Calculated properties

According to DFT-PBEsol, Be in bcc Mo at the Σ = 3 symmetric tilt boundary, GB plane (112), rotation axis [1-10] (areal solute density 1/0.73 nm⁻²) (remark: only its sign in r2SCAN was checked against measurements) has a Rice-Wang change in the work of separation per solute atom (negative if embrittling) (solute left where the cleavage finds it) of -0.76 eV.